NaSrNbBiO₆ [F4̄3m, cubic] by LDA -> near-Fermi-level density of states (DOS, window half-width ≈ 0.2 eV) 0.175 states/eV per atom
Heusler TiAlRu₂ by LDA -> near-Fermi-level density of states (DOS, window half-width ≈ 0.2 eV) 0.862 states/eV per atom, mean carrier speed at the Fermi energy 3.460 10⁵ m/s